amorphous In-Ga-Zn oxide (In:Ga:Zn = 1:3:2), O atom (bonded to 2 In and 1 Zn; 3.26 Å from the defect) at an O vacancy (charge 0; the missing O was bonded to 1 In and 2 Zn; nearest metals Zn at 1.8 Å, In at 1.8 Å, Zn at 1.8 Å, In at 3.4 Å and In at 3.4 Å)
functional: r²SCAN
remark: such values missed their lab check; a learned potential made the glass
¹⁷O quadrupolar coupling constant C_Q: 5.46 MHz
asymmetry ηQ of the quadrupole coupling tensor: 0.49

amorphous indium zinc oxide with an atomic In:Zn ratio of 1:3, O atom (bonded to 1 In and 2 Zn; to 1 In and 3 Zn without the defect; 3.00 Å from the defect) at an O vacancy holding two H (charge +2; as one H on metal and a hydroxyl; the missing O was bonded to 1 In and 3 Zn; nearest metals In at 1.9 Å, Zn at 2.2 Å, Zn at 2.2 Å, Zn at 2.3 Å and In at 3.3 Å)
functional: r²SCAN
remark: such values missed their lab check; a learned potential made the glass
¹⁷O quadrupolar coupling constant C_Q: 4.37 MHz
asymmetry ηQ of the quadrupole coupling tensor: 0.30

amorphous gallium zinc oxide with an atomic Ga:Zn ratio of 1:1, O atom (bonded to 1 Ga and 2 Zn; to 2 Ga and 1 Zn without the defect; 2.79 Å from the defect) at interstitial H (charge -1; as H on metal; nearest metals Ga at 1.6 Å, Ga at 2.5 Å, Zn at 2.7 Å, Ga at 2.8 Å and Zn at 3.0 Å)
functional: HSE06 on r2SCAN geometries
remark: such values missed their lab check; a learned potential made the glass; usually not the lowest form at this charge; includes a lasting rearrangement of the glass
¹⁷O quadrupolar coupling constant C_Q: -5.28 MHz

amorphous indium zinc oxide with an atomic In:Zn ratio of 1:2, O atom (bonded to 1 In and 3 Zn; 2.92 Å from the defect) at an O vacancy holding one H (charge +1; as H on metal; the missing O was bonded to 4 Zn; nearest metals Zn at 1.9 Å, Zn at 1.9 Å, Zn at 2.0 Å, Zn at 2.5 Å and Zn at 3.5 Å)
functional: LAK on r2SCAN geometries
remark: such values missed their lab check; a learned potential made the glass; the sign means little, as η is near 1
¹⁷O quadrupolar coupling constant C_Q: -1.64 MHz

amorphous-phase InGaZnO₄, O atom (bonded to 3 In and 1 Ga; 3.38 Å from the defect) at an O vacancy with one H 4.1 Å away (charge -1; as H on metal; the missing O was bonded to 2 Ga and 1 Zn; the metals nearest to the vacant site are In at 2.0 Å, In at 2.1 Å, In at 2.4 Å, Ga at 2.8 Å and Ga at 3.5 Å)
functional: r²SCAN
remark: such values missed their lab check; a learned potential made the glass; it may ionize in a larger cell; metals trap two of the electrons, and in HSE06 such forms are almost never as stable as charge +1
¹⁷O quadrupolar coupling constant C_Q: -2.39 MHz
asymmetry ηQ of the quadrupole coupling tensor: 0.83

non-crystalline In–Ga–Zn oxide with [In]:[Ga]:[Zn] = 1:2:1, O atom (bonded to 1 In, 2 Ga and 1 Zn at 1.86 to 2.35 Å), defect-free, quenched sample 8
functional: r2SCAN with semicore states
remark: such values missed their lab check; a learned potential made the glass
¹⁷O quadrupolar coupling constant C_Q: 1.97 MHz

non-crystalline In–Ga–Zn oxide with [In]:[Ga]:[Zn] = 1:1:2, O atom (bonded to 1 Ga and 2 Zn; 2.91 Å from the defect) at two interstitial H from a split H2 (charge 0; as one H on metal and a hydroxyl; the metals nearest to either H are Zn at 1.6 Å, Zn at 2.5 Å, In at 2.6 Å, In at 2.6 Å and In at 2.8 Å)
functional: LAK on r2SCAN geometries
remark: such values missed their lab check; a learned potential made the glass
¹⁷O quadrupolar coupling constant C_Q: 5.10 MHz

non-crystalline In–Ga–Zn oxide with [In]:[Ga]:[Zn] = 2:3:1, O atom (bonded to 1 In, 1 Ga and 1 Zn; 2.02 Å from the defect) at interstitial H (charge -1; as a hydroxyl; nearest metals Ga at 2.3 Å, Zn at 2.5 Å, Zn at 2.8 Å, Ga at 2.9 Å and In at 2.9 Å)
functional: LAK on r2SCAN geometries
remark: such values missed their lab check; a learned potential made the glass; it may ionize in a larger cell; metals trap two of the electrons, and in HSE06 such forms are almost never as stable as charge +1
¹⁷O quadrupolar coupling constant C_Q: 3.85 MHz

amorphous indium zinc oxide with an atomic In:Zn ratio of 2:1, O atom (bonded to 2 In and 2 Zn at 2.00 to 2.23 Å), defect-free, quenched sample 7
functional: LAK on r2SCAN geometries
remark: such values missed their lab check; a learned potential made the glass
¹⁷O quadrupolar coupling constant C_Q: -2.43 MHz

amorphous In-Zn oxide (In:Zn = 5:1), O atom (bonded to 4 In; 3.08 Å from the defect) at interstitial H (charge -1; as a hydroxyl; nearest metals Zn at 2.5 Å, In at 2.6 Å, In at 2.9 Å, In at 2.9 Å and In at 3.0 Å)
functional: LAK on r2SCAN geometries
remark: such values missed their lab check; a learned potential made the glass; it may ionize in a larger cell; metals trap two of the electrons, and in HSE06 such forms are almost never as stable as charge +1
¹⁷O quadrupolar coupling constant C_Q: 1.66 MHz

non-crystalline In–Ga–Zn oxide with [In]:[Ga]:[Zn] = 1:3:6, O atom (bonded to 3 Zn; 2.74 Å from the defect) at an O vacancy (charge 0; the missing O was bonded to 4 Zn; nearest metals Zn at 1.6 Å, Zn at 1.8 Å, Zn at 1.8 Å, Zn at 2.9 Å and Zn at 3.1 Å)
functional: r²SCAN
remark: such values missed their lab check; a learned potential made the glass
¹⁷O quadrupolar coupling constant C_Q: 2.98 MHz
asymmetry ηQ of the quadrupole coupling tensor: 0.79

amorphous indium gallium oxide with an atomic In:Ga ratio of 1:2, O atom (bonded to 1 In and 2 Ga; 3.21 Å from the defect) at an O vacancy (charge +2; the missing O was bonded to 2 Ga; nearest metals Ga at 2.2 Å, Ga at 2.7 Å, Ga at 2.9 Å, In at 3.4 Å and In at 3.5 Å)
functional: LAK on r2SCAN geometries
remark: such values missed their lab check; a learned potential made the glass
¹⁷O quadrupolar coupling constant C_Q: 5.21 MHz

amorphous Ga-Zn oxide (Ga:Zn = 1:5), O atom (neighbours Ga at 1.98 Å (which has 4 O), Zn at 1.99 Å (4 O), Zn at 2.01 Å (4 O), Zn at 2.01 Å (4 O); 2.51 Å from the defect) at interstitial H (charge -1; as H on metal; nearest metals Zn at 1.7 Å, Ga at 1.8 Å, Zn at 2.2 Å, Zn at 3.0 Å and Zn at 3.1 Å)
functional: r²SCAN
remark: such values missed their lab check; a learned potential made the glass; usually not the lowest form at this charge
¹⁷O quadrupolar coupling constant C_Q: 3.34 MHz
asymmetry ηQ of the quadrupole coupling tensor: 0.64

amorphous indium gallium oxide with an atomic In:Ga ratio of 3:1, O atom (bonded to 3 In; 2.84 Å from the defect) at interstitial H (charge -1; as a hydroxyl; nearest metals Ga at 2.4 Å, In at 2.4 Å, In at 2.5 Å, In at 2.7 Å and In at 3.5 Å)
functional: r²SCAN
remark: such values missed their lab check; a learned potential made the glass; metals trap two of the electrons, and in HSE06 such forms are almost never as stable as charge +1; includes a lasting rearrangement of the glass
¹⁷O quadrupolar coupling constant C_Q: 5.79 MHz
asymmetry ηQ of the quadrupole coupling tensor: 0.36

non-crystalline In–Ga–Zn oxide with [In]:[Ga]:[Zn] = 3:2:1, O atom (bonded to 1 In, 1 Ga and 1 Zn; 2.79 Å from the defect) at an O vacancy holding one H (charge +1; as H on metal; the missing O was bonded to 1 Ga and 3 Zn; nearest metals Ga at 1.8 Å, Zn at 2.1 Å, Zn at 2.4 Å, Zn at 2.5 Å and In at 3.2 Å)
functional: HSE06 on r2SCAN geometries
remark: such values missed their lab check; a learned potential made the glass
¹⁷O quadrupolar coupling constant C_Q: 3.89 MHz

non-crystalline In–Ga–Zn oxide with [In]:[Ga]:[Zn] = 2:1:3, O atom (bonded to 1 Ga and 2 Zn at 1.79 to 1.94 Å), defect-free, quenched sample 4
functional: LAK on r2SCAN geometries
remark: such values missed their lab check; a learned potential made the glass
¹⁷O quadrupolar coupling constant C_Q: 4.14 MHz

amorphous Ga-Zn oxide (Ga:Zn = 2:1), O atom (bonded to 3 Ga; 2.78 Å from the defect) at interstitial H (charge +1; as a hydroxyl; nearest metals Ga at 2.4 Å, Zn at 2.5 Å, Ga at 2.6 Å, Ga at 3.0 Å and Ga at 3.1 Å)
functional: LAK on r2SCAN geometries
remark: such values missed their lab check; a learned potential made the glass
¹⁷O quadrupolar coupling constant C_Q: 5.82 MHz

amorphous In-Zn oxide (In:Zn = 1:5), O atom (bonded to 1 In and 2 Zn; to 1 In and 3 Zn without the defect; 3.09 Å from the defect) at an O vacancy (charge 0; the missing O was bonded to 1 In and 3 Zn; nearest metals Zn at 1.7 Å, Zn at 1.7 Å, Zn at 1.7 Å, In at 2.5 Å and In at 3.4 Å)
functional: r²SCAN
remark: such values missed their lab check; a learned potential made the glass; the sign means little, as η is near 1
¹⁷O quadrupolar coupling constant C_Q: 3.92 MHz
asymmetry ηQ of the quadrupole coupling tensor: 0.96

amorphous indium zinc oxide with an atomic In:Zn ratio of 1:1, O atom (bonded to 2 In and 1 Zn at 1.92 to 2.13 Å), defect-free, quenched sample 7
functional: r2SCAN with semicore states
remark: such values missed their lab check; a learned potential made the glass
¹⁷O quadrupolar coupling constant C_Q: 5.26 MHz

amorphous indium gallium oxide with an atomic In:Ga ratio of 2:1, O atom (bonded to 4 In at 2.06 to 2.36 Å), defect-free, quenched sample 4
functional: r2SCAN with semicore states
remark: such values missed their lab check; a learned potential made the glass
¹⁷O quadrupolar coupling constant C_Q: 1.42 MHz

amorphous indium gallium oxide with an atomic In:Ga ratio of 1:1, O atom (bonded to 3 In; 3.33 Å from the defect) at an O vacancy holding two H (charge +2; as one H on metal and a hydroxyl; the missing O was bonded to 2 In and 1 Ga; nearest metals Ga at 1.8 Å, In at 2.3 Å, In at 2.9 Å, In at 3.7 Å and Ga at 3.7 Å)
functional: r²SCAN
remark: such values missed their lab check; a learned potential made the glass
¹⁷O quadrupolar coupling constant C_Q: 5.76 MHz
asymmetry ηQ of the quadrupole coupling tensor: 0.44

non-crystalline In–Ga–Zn oxide with [In]:[Ga]:[Zn] = 5:1:3, O atom (bonded to 3 In and 1 Zn; 3.24 Å from the defect) at an O vacancy (charge +2; the missing O was bonded to 2 In and 2 Zn; nearest metals Zn at 2.4 Å, In at 2.6 Å, Zn at 2.6 Å, In at 2.7 Å and In at 3.3 Å)
functional: LAK on r2SCAN geometries
remark: such values missed their lab check; a learned potential made the glass; includes a lasting rearrangement of the glass
¹⁷O quadrupolar coupling constant C_Q: 1.46 MHz

amorphous-phase Ga₂O₃, O atom (bonded to 3 Ga; 3.63 Å from the defect) at interstitial H (charge +1; as a hydroxyl; nearest metals Ga at 2.4 Å, Ga at 2.5 Å, Ga at 2.7 Å, Ga at 3.0 Å and Ga at 3.5 Å)
functional: r²SCAN
remark: such values missed their lab check; a learned potential made the glass; includes a lasting rearrangement of the glass
¹⁷O quadrupolar coupling constant C_Q: 5.37 MHz
asymmetry ηQ of the quadrupole coupling tensor: 0.28

non-crystalline In–Ga–Zn oxide with [In]:[Ga]:[Zn] = 10:1:1, O atom (bonded to 4 In; 3.83 Å from the defect) at an O vacancy holding one H (charge -1; as H on metal; the missing O was bonded to 3 In and 1 Ga; nearest metals In at 1.8 Å, Ga at 1.9 Å, In at 2.4 Å, In at 2.8 Å and In at 3.4 Å)
functional: r²SCAN
remark: such values missed their lab check; a learned potential made the glass; it may ionize in a larger cell; metals trap two of the electrons, and in HSE06 such forms are almost never as stable as charge +1
¹⁷O quadrupolar coupling constant C_Q: 3.59 MHz
asymmetry ηQ of the quadrupole coupling tensor: 0.74